TASK run on interstitial H near the interface of amorphous Y2O3 on amorphous SiO2, 5.6 Å into the amorphous Y2O3 from interface 2, bonded to 1 O + 1 Y at charge +1, bonded to 4 Y at charge -2 (remark: one site in one model; the glass itself may hold the carrier; its depth differs with its charge; the same calculation in HSE06 missed its lab check) finished: -1/-2 trap level above the valence band edge of amorphous Y2O3 = 5.09 eV